DFT results

formula; theory; remark; result
face-centered cubic Pt(111) grown on monoclinic Zn2V2O7(110); r²SCAN+rVV10; -; "shortest distance across 2.07 Å; interface dipole 0.371 eV"
body-centered cubic Na(110) grown on orthorhombic NiGe(101), coincidence cell 4; r²SCAN+rVV10; -; "work of separation 1.50 J/m²; shortest distance across 2.81 Å; contact potential -2.04 eV"
bilayer SrCl2O4; r²SCAN+rVV10; this method failed a lab check: normal stiffness; normal stiffness 59.5 GPa/nm
1L GaTe/Co(10-10) interface; r²SCAN+rVV10 with HSE06 band edges; this method failed a lab check: a barrier's change between two contacts, against spectra; "electron barrier 0.632 eV; hole barrier 1.49 eV"